Crystal; Space group; System; Theory; Result
Pt4TiSe10; P-3m1, no. 164; point defect Bi_Pt (site 1 of 2), 1/12 substitution; r²SCAN+D3(BJ); "lattice constant a 3.707 Å; lattice constant c 27.69 Å; mean distance from the doped site to its 6 nearest neighbours 2.791 Å; change in volume per atom 2.515 %"
SnNiFeO4; Imma, no. 74; -; r²SCAN+rVV10; "spin polarisation near the Fermi level -94.17 %; largest spin moment on one atom 3.345 μB"
AlIn3Sc2N6; Pmm2, no. 25; point defect P_N (site 4 of 6), 1/12 substitution; r2SCAN meta-GGA; substitution energy 2.84 eV
WNbTa2Si8; P2/m, no. 10; -; DFT (PBEsol); density of states within about 0.4 eV of the Fermi level 0.262 states/eV per atom